DFT results

* CsNaMg$_2$As$_2$ in P4mm: HSE06 theoretical bandgap energy 1.4 eV
* Cr$_2$Ir in Cmcm, +3.38% shear strain between [100] and [010]: HISS theoretical bandgap energy 0.0 eV
* Y$_3$AsTe$_2$ in P$\bar{3}$m1, +1.5% biaxial strain in the (0001) plane, other dimensions held: r²SCAN+SOC theoretical bandgap energy 0.0 eV
* Cr3Si in Pm-3n, -3.6% biaxial strain in the (110) plane: PBEsol theoretical bandgap energy 0.0 eV [experimental value: unstrained Cr3Si (A15, Pm-3n): band gap 0 eV (metallic, no gap)]